Calculated properties

When the reaction Ru(EtCp)(dmpd)* → Ru(CH3C(CH)CHC(CH2)CH3)(EtCp)* + H* on Ru(10-15) precovered with 5.9 CO per nm² (1.69 nm² cell, dmpd: 2,4-dimethylpentadienyl) is calculated with RPBE//rev-vdW-DF2 (remark: the barrier may be too high, as the path starts above the reactants' lowest state; the top lies below the separated reactants or products), the change in apparent activation energy relative to the clean surface, both measured from the gas phase is 1.42 eV.
We ran r2SCAN+rVV10//rev-vdW-DF2 on the reaction CH3OH* → CH2OH* + H* on Rh(111) precovered with 1.3 acac per nm² (1.57 nm² cell, acac: acetylacetonate) (remark: the same calculation in rev-vdW-DF2 missed its lab check on clean surfaces' barriers; the slab's lower magnetic state isn't used; the clean surface's cell may differ in width) and found that its change in apparent activation energy relative to the clean surface, both measured from the gas phase is -0.24 eV.